Calculated properties

* protonolysis reaction InF3(g) + PH3(g) → In(PH2)F2(g) + HF(g): transition-state theory with Eckart tunneling on ωB97M-V//ωB97X-D3(BJ) (remark: this method missed its lab check on rates) log10 of the reaction efficiency k/k_coll at 100 °C in the high-pressure limit -5.6, log10 of the reaction efficiency k/k_coll at 200 °C in the high-pressure limit -5.3, log10 of the reaction efficiency k/k_coll at 300 °C in the high-pressure limit -5.0, log10 of the reaction efficiency k/k_coll at 400 °C in the high-pressure limit -4.8
* the gas-phase protolysis NiCp(NO) + N2H4 → Ni(NH2NH)(NO) + CpH: transition-state theory with Eckart tunneling on ωB97M-V//ωB97X-D3(BJ) (remark: this method missed its lab check on rates; spin-contaminated) log10 of the reaction efficiency k/k_coll at 100 °C in the high-pressure limit -23.6, log10 of the reaction efficiency k/k_coll at 200 °C in the high-pressure limit -19.4, log10 of the reaction efficiency k/k_coll at 300 °C in the high-pressure limit -16.7, log10 of the reaction efficiency k/k_coll at 400 °C in the high-pressure limit -14.7
* gas-phase protolysis YCp3 + HI → YCp2I + CpH: transition-state theory with Eckart tunneling on ωB97M-V//ωB97X-D3(BJ) (remark: this method missed its lab check on rates) log10 of the reaction efficiency k/k_coll at 100 °C in the high-pressure limit -4.7, log10 of the reaction efficiency k/k_coll at 200 °C in the high-pressure limit -4.5, log10 of the reaction efficiency k/k_coll at 300 °C in the high-pressure limit -4.4, log10 of the reaction efficiency k/k_coll at 400 °C in the high-pressure limit -4.3
* gas-phase formation of TaClI4 and SiCl3I from TaI5 and SiCl4 via ligand exchange: transition-state theory with Eckart tunneling on ωB97M-V//ωB97X-D3(BJ) (remark: not checked against measurements) log10 of the reaction efficiency k/k_coll at 100 °C in the high-pressure limit -19.2, log10 of the reaction efficiency k/k_coll at 200 °C in the high-pressure limit -16.4, log10 of the reaction efficiency k/k_coll at 300 °C in the high-pressure limit -14.6, log10 of the reaction efficiency k/k_coll at 400 °C in the high-pressure limit -13.3
* gas-phase formation of GeCl2(CH2CH3)2 and Zn(C2H5)Cl from GeCl3CH2CH3 and Zn(C2H5)2 via ligand exchange: transition-state theory with Eckart tunneling on ωB97M-V//ωB97X-D3(BJ) (remark: not checked against measurements) log10 of the reaction efficiency k/k_coll at 100 °C in the high-pressure limit -16.7, log10 of the reaction efficiency k/k_coll at 200 °C in the high-pressure limit -14.7, log10 of the reaction efficiency k/k_coll at 300 °C in the high-pressure limit -13.4, log10 of the reaction efficiency k/k_coll at 400 °C in the high-pressure limit -12.4
* protonolysis reaction IrF6(g) + H2O2(g) → Ir(OOH)F5(g) + HF(g): transition-state theory with Eckart tunneling on ωB97M-V//ωB97X-D3(BJ) (remark: this method missed its lab check on rates; needs a change of spin, so may be far slower; overstated, as the saddle lies below the reactants; strong spin-orbit coupling is left out) log10(k∞/k_coll) at 100 °C, quartet path -1.9, log10(k∞/k_coll) at 200 °C, quartet path -2.2, log10(k∞/k_coll) at 300 °C, quartet path -2.3, log10(k∞/k_coll) at 400 °C, quartet path -2.3
* protolytic ligand substitution of PtF6(g) with HN(CH3)2(g) that produces Pt(N(CH3)2)F5(g) and releases HF(g): transition-state theory with Eckart tunneling on ωB97M-V//ωB97X-D3(BJ) (remark: this method missed its lab check on rates; in ωB97M-V at 300 °C it's limited by collisions, so only an upper bound; needs a change of spin, so may be far slower; overstated, as the saddle lies below the reactants; strong spin-orbit coupling is left out) base-10 logarithm of the probability of reaction per collision on the triplet surface at 100 °C in the high-pressure limit 0.0, base-10 logarithm of the probability of reaction per collision on the triplet surface at 200 °C in the high-pressure limit 0.0, base-10 logarithm of the probability of reaction per collision on the triplet surface at 300 °C in the high-pressure limit 0.0, base-10 logarithm of the probability of reaction per collision on the triplet surface at 400 °C in the high-pressure limit 0.0
* protonolysis reaction Ti(NH2)Cl3(g) + NH3(g) → Ti(NH2)2Cl2(g) + HCl(g): transition-state theory with Eckart tunneling on ωB97M-V//ωB97X-D3(BJ) (remark: this method missed its lab check on rates) log10 of the reaction efficiency k/k_coll at 100 °C in the high-pressure limit -13.6, log10 of the reaction efficiency k/k_coll at 200 °C in the high-pressure limit -11.8, log10 of the reaction efficiency k/k_coll at 300 °C in the high-pressure limit -10.6, log10 of the reaction efficiency k/k_coll at 400 °C in the high-pressure limit -9.7